DFT results

At the DFT-r2SCAN level, ZrTiAu [#107] (on the lattice of ZrTiPd) (remark: doubtful: the average over energy may be far from the value at the Fermi level itself, and can even change the other way) shows a DOS within ~0.2 eV of EF of 0.511 states/eV per atom.